Computed values

## CsKTaBr4I2 [I-4m2]
PET-MAD-S 1.6 (machine-learned potential) results
highest zone-centre vibration of the computed cell: 205.3 cm⁻¹

## ordered Sc₂S₂.₅Se₀.₅ [C2/m, #12], scandium-site calcium (CaSc) (next to 5 S and 1 Se), 12.5% Ca
DFT (PBEsol) results
lattice constant a: 16.82 Å
lattice constant b: 3.776 Å
lattice constant c: 7.164 Å
mean distance from the doped site to its 6 nearest neighbours: 2.786 Å
change in volume per atom: -3.818 %

## ZnCo₂Zr [P4/mmm, #123], neutral zirconium antisite on the zinc site (ZrZn), 32-atom cell
HSE06 hybrid DFT results
density of states within about 0.4 eV of the Fermi level: 0.216 states/eV per atom

## Co₂HfSc [P4/mmm, #123], (110) surface plane, 8.8 Å film
HISS results
remark: doubtful: it includes the strain energy of another functional's geometry
surface energy: 2.1 J/m2

## stibnite (Sb₂S₃), sulfur-site germanium (GeS) (2-fold site), 1 in 24
HSE06 hybrid DFT results
calculated widest gap near the Fermi level: 1.277 eV
calculated gap between filled and empty levels: 1.277 eV
measured: undoped Sb2S3 (stibnite, Pnma): band gap 1.72 eV

## RhInF₆ [C2/m, #12], two-dimensional crystal, 3 layers
r2SCAN+D3(BJ) results
cleavage energy: 0.3 J/m2

## PbHfO3 [Ima2], neutral Pb vacancy, 30-atom cell
DD-RSH-CAM results
calculated gap between filled and empty levels: 2.729 eV

## SnInAu₂, (11-20)-oriented slab, about 8 Å thick (on the ordered crystal's own axes), with Al for the outermost In
HSE06 hybrid DFT results
density of states within about 0.2 eV of the Fermi level: 0.237 states/eV per atom